At the SCAN+rVV10 level, the (10-10) surface of Pb2SnS2Te (space group P-3m1) (3.7 Å film) (remark: doubtful: the cell's symmetry or starting geometry may have kept it from a lower structure) shows an ionization potential of 4.16 eV.